Calculated properties

An O atom (bonded to 4 In; 3.27 Å from the defect) at an O vacancy holding one H (charge +1; as H on metal; the missing O was bonded to 1 In, 1 Ga and 2 Zn; nearest metals Ga at 1.9 Å, In at 2.3 Å, Zn at 2.6 Å, Zn at 3.1 Å and In at 3.6 Å) in amorphous InGaZnO4 was studied in r2SCAN meta-GGA (remark: such values missed their lab check; a learned potential made the glass; includes a lasting rearrangement of the glass), where its quadrupole coupling C_Q of ¹⁷O equals -2.38 MHz and its field-gradient asymmetry η equals 0.23.